{"compound": "LaCe", "space_group": "P4/nmm", "method": "DFT-PBE", "net magnetic moment μ [μB/atom]": 0.00}
{"compound": "orthorhombic AcNi2Al3", "space_group": "Cmcm", "method": "DFT-PBE", "net magnetic moment μ [μB/atom]": 0.00}
{"compound": "palmierite-type Sr3V2O8", "method": "r2SCAN+rVV10", "net magnetic moment μ [μB/atom]": 0.00}
{"compound": "orthorhombic MgPtIn", "space_group": "Pnma", "method": "DFT-r2SCAN", "net magnetic moment μ [μB/atom]": 0.00}